First-principles data

r2SCAN run on orthorhombic Sc2Ti3Si4(120) surface (No. 62) finished: work function = 3.96 eV
r2SCAN run on Pd3Au2Bi (P-3m1), (11-20) surface finished: work function = 4.75 eV
r2SCAN+rVV10 run on monoclinic Ag3BiTe4(110) surface (No. 12) finished: work function = 5.12 eV
r2SCAN run on hexagonal Fe3GaSn2(10-10) surface (No. 191) finished: work function = 4.50 eV
r2SCAN run on tetragonal Th3Si2(110) surface (No. 127) finished: work function = 2.96 eV
r2SCAN run on monoclinic Y2Ir2Si(100) surface (No. 15) finished: work function = 3.34 eV
r2SCAN run on hexagonal W2Mn3Si(10-10) surface (No. 194) finished: work function = 4.53 eV
r2SCAN run on hexagonal Fe6Al2B(10-10) surface (No. 189) finished: work function = 4.58 eV
r2SCAN run on monoclinic FeSiB(11-2) surface (No. 12) finished: work function = 4.80 eV
r2SCAN run on tetragonal NdFe2Ge2(001) surface (No. 139) finished: work function = 2.27 eV
r2SCAN run on ZrMnPt6 (P4/mmm), (111) surface finished: work function = 4.81 eV
r2SCAN run on Mn2FeGa3 (P4/mmm), (103) surface finished: work function = 4.53 eV
r2SCAN run on orthorhombic Lu6Ni2Sn(011) surface (No. 71), non-spin-polarized finished: work function = 3.40 eV
r2SCAN run on Ti2CrRh (P4/mmm), (111) surface finished: work function = 3.99 eV
r2SCAN run on tetragonal Co3Ga2(110) surface (No. 123) finished: work function = 4.84 eV
r2SCAN run on monoclinic Sc5Se2(310) surface (No. 15) finished: work function = 3.12 eV
r2SCAN run on hexagonal manganese antimonide(11-23) surface finished: work function = 4.40 eV
r2SCAN run on monoclinic Zr2TiC2(20-1) surface (No. 12) finished: work function = 3.37 eV
r2SCAN run on trigonal SnV2O6(11-22) surface (No. 162) finished: work function = 5.44 eV
r2SCAN run on orthorhombic Ca2PtSi2(011) surface (No. 71) finished: work function = 2.81 eV
r2SCAN run on tetragonal Ti4AlSi7(116) surface (No. 119) finished: work function = 4.37 eV
r2SCAN run on orthorhombic TaB (tantalum monoboride) (No. 63), (131) slab finished: work function = 3.72 eV; vs expt.: TaB (Cmcm): work function = 2.89 eV
r2SCAN run on orthorhombic Pt3Si(021) surface finished: work function = 5.30 eV
r2SCAN run on rhombohedral Li6CuGa2(10-11) surface (No. 166) finished: work function = 3.08 eV